Simulation summary

According to HSE06, a thin film exposing the (100) face of Rb2MgHF3 (approximately 10 Å in thickness, {100}-oriented with respect to the parent tetragonal axes) has a computed energy gap of 4.70 eV.

At the HSE06 level, monoclinic Pd3AuSn (No. 15) shows a computed energy gap of 0.00 eV.